First-principles data

| compound | space group | system | method | remark | result |
|---|---|---|---|---|---|
| ordered W0.75Mo0.25 | P2/m | V_Mo[0], 32-atom cell | PBEsol | - | near-Fermi-level density of states (DOS, window half-width ≈ 0.4 eV) 0.528 states/eV per atom |
| Fe4MnPdPt2Ni8 | Fmm2 | - | LDA | - | near-Fermi-level density of states (DOS, window half-width ≈ 0.4 eV) 1.021 states/eV per atom; spin polarization ratio near the Fermi energy -39.11 %; maximum spin magnetic moment on a single atom 2.939 μ_B |
| SnHfGe2 | R3m | - | PBE | doubtful: the average over energy may be far from the value at the Fermi level itself, and can even change the other way | near-Fermi-level density of states (DOS, window half-width ≈ 0.4 eV) 0.285 states/eV per atom |
| HfZr3Au6In6 | Fmm2 | - | r²SCAN | - | near-Fermi-level density of states (DOS, window half-width ≈ 0.4 eV) 0.593 states/eV per atom |
| HfTi2N3 | Immm | - | PBEsol | - | near-Fermi-level density of states (DOS, window half-width ≈ 0.4 eV) 0.414 states/eV per atom |
| NbWS2Se2 | P3m1 | V_W[0], 24-atom cell | MS2 | - | near-Fermi-level density of states (DOS, window half-width ≈ 0.4 eV) 0.639 states/eV per atom |
| Mn2AsPO8 | Amm2 | - | LDA | - | near-Fermi-level density of states (DOS, window half-width ≈ 0.4 eV) 0.157 states/eV per atom; maximum spin magnetic moment on a single atom 3.874 μ_B |
| HfZr2N3 | I4/mmm | C substituting for N (next to 4 Hf and 2 Zr), 6.67% C | r²SCAN | - | near-Fermi-level density of states (DOS, window half-width ≈ 0.4 eV) 0.286 states/eV per atom |
| ordered Hf0.8Zr0.2C | R-3m | W_Hf (site 1 of 2), 25% W | WC | - | near-Fermi-level density of states (DOS, window half-width ≈ 0.4 eV) 0.221 states/eV per atom |
| Si4C | I-4m2 | - | AM05 | - | near-Fermi-level density of states (DOS, window half-width ≈ 0.4 eV) 0.104 states/eV per atom |
| Ti2HfCN2 | I4/mmm | Ti_Hf[0], 30-atom cell | r²SCAN | - | near-Fermi-level density of states (DOS, window half-width ≈ 0.4 eV) 0.326 states/eV per atom |
| BePbAsP | R3m | - | PBEsol | - | near-Fermi-level density of states (DOS, window half-width ≈ 0.4 eV) 0.143 states/eV per atom |